DFT results

An O atom (of a hydroxyl; neighbours Zn at 2.04 Å (which has 5 O), In at 2.23 Å (5 O), In at 2.36 Å (6 O); H at 0.992 Å; 0.99 Å from the defect) at interstitial H (charge +1; as a hydroxyl; nearest metals Zn at 2.4 Å, In at 2.6 Å, Zn at 2.7 Å, In at 2.7 Å and In at 2.8 Å) in amorphous In-Zn-O with In:Zn = 5:1 was studied in LAK on r2SCAN geometries (remark: such values missed their lab check; a learned potential made the glass), where its ¹⁷O quadrupole coupling C_Q (eQV_zz/h) equals -4.76 MHz and its ηQ equals 0.57. Within r2SCAN, an O atom (bonded to 2 In and 2 Zn; 3.30 Å from the defect) at an O vacancy holding two H (charge 0; as two H on metals; the missing O was bonded to 4 Zn; nearest metals Zn at 1.9 Å, Zn at 1.9 Å, Zn at 2.3 Å, Zn at 2.4 Å and Zn at 3.1 Å) in amorphous In-Zn oxide (In:Zn = 1:5) (remark: such values missed their lab check; a learned potential made the glass) is found to have a ¹⁷O quadrupole coupling C_Q (eQV_zz/h) of -2.23 MHz and a ηQ of 0.31. Within r2SCAN with semicore states, an O atom (bonded to 3 Ga at 1.83 to 1.94 Å) in amorphous In-Ga-O with In:Ga = 1:5 (no defects, quench #8) (remark: such values missed their lab check; a learned potential made the glass) is found to have a ¹⁷O quadrupole coupling C_Q (eQV_zz/h) of 4.42 MHz. An O atom (bonded to 1 In and 2 Ga; 3.54 Å from the defect) at an O vacancy (charge 0; the missing O was bonded to 2 In and 1 Ga; nearest metals In at 1.8 Å, Ga at 1.8 Å, In at 2.5 Å, Ga at 3.6 Å and Ga at 3.6 Å) in amorphous In-Ga oxide (In:Ga = 1:2) was studied in LAK on r2SCAN geometries (remark: such values missed their lab check; a learned potential made the glass), where its ¹⁷O quadrupole coupling C_Q (eQV_zz/h) equals 4.56 MHz. Within HSE06 on r2SCAN geometries, an O atom (bonded to 4 Zn; 3.17 Å from the defect) at an O vacancy holding one H (charge -1; as H on metal; the missing O was bonded to 2 In and 2 Zn; nearest metals Zn at 1.8 Å, In at 1.9 Å, In at 1.9 Å, Zn at 2.5 Å and Zn at 3.1 Å) in amorphous phase of In-Ga-Zn-O with 5:1:6 cation stoichiometry (remark: such values missed their lab check; a learned potential made the glass; the structure isn't a minimum in HSE06; metals trap two of the electrons, and in HSE06 such forms are almost never as stable as charge +1) is found to have a ¹⁷O quadrupole coupling C_Q (eQV_zz/h) of -2.00 MHz. An O atom (bonded to 1 In and 3 Zn at 1.96 to 2.17 Å) in amorphous In-Zn-O with In:Zn = 1:2 (no defects, quench #6) was studied in r2SCAN with semicore states (remark: such values missed their lab check; a learned potential made the glass), where its ¹⁷O quadrupole coupling C_Q (eQV_zz/h) equals -1.16 MHz. Within LAK on r2SCAN geometries, an O atom (bonded to 1 In, 1 Ga and 2 Zn; 2.48 Å from the defect) at an O vacancy holding one H (charge +1; as H on metal; the missing O was bonded to 1 Ga and 3 Zn; nearest metals Zn at 2.0 Å, Zn at 2.2 Å, Ga at 2.3 Å, Zn at 2.7 Å and Zn at 3.3 Å) in amorphous phase of In-Ga-Zn-O with 2:1:2 cation stoichiometry (remark: such values missed their lab check; a learned potential made the glass) is found to have a ¹⁷O quadrupole coupling C_Q (eQV_zz/h) of 3.15 MHz. An O atom (bonded to 2 In and 1 Ga; 3.80 Å from the defect) at interstitial H (charge -1; as a hydroxyl; nearest metals Ga at 2.4 Å, In at 2.4 Å, In at 2.5 Å, In at 2.7 Å and In at 3.5 Å) in amorphous In-Ga-O with In:Ga = 3:1 was studied in HSE06 on r2SCAN geometries (remark: such values missed their lab check; a learned potential made the glass; metals trap two of the electrons, and in HSE06 such forms are almost never as stable as charge +1; includes a lasting rearrangement of the glass), where its ¹⁷O quadrupole coupling C_Q (eQV_zz/h) equals 5.44 MHz.